The (001) surface of alpha-cristobalite BeF2 in P41212 (5.0 Å film) was studied in TPSS, where its electron affinity equals 1.92 eV.
In3Ga4PAs6 in Cm, monoclinic was studied in HSE, where its energy of formation equals -0.40 eV/atom.
A sheet of ordered ReS0.5Se1.5 in P-1, triclinic (1 layer thick) was studied in rVV10, where its cleavage energy equals 0.43 J/m2.
Within HSE, the magnesium silver indium selenide Mg2AgInSe4 in I-42m, tetragonal is found to have a lattice constant a of 6.074 Å, a lattice constant c of 11.80 Å, a density of 4.480 g/cm³, a mean distance to the nearest neighbour of 2.592 Å and a mean distance from Mg to its 4 nearest neighbours of 2.578 Å.
Within GGA-PBEsol, ordered PbS0.2Se0.4Te0.4 in Imm2, orthorhombic is found to have an energy of formation of -0.45 eV/atom.
Within SevenNet-l3i5 (machine-learned potential), AgSbO2 in P21/m is found to have an energy of formation of -0.81 eV/atom.
The Zn_Ga defect (7-fold site) in intermetallic Ca3Ni3Ga8 in P-1, triclinic (substitution level 1/16) was studied in GGA-PBEsol, where its substitution energy equals 0.39 eV.
The Mg_Pd^× defect in intermetallic Mg2Sc2Pd in I4/mmm, tetragonal (25-atom supercell) was studied in rMS-RPBEl (remark: doubtful: the average over energy may be far from the value at the Fermi level itself, and can even change the other way), where its density of states within about 0.4 eV of the Fermi level equals 0.738 states/eV per atom.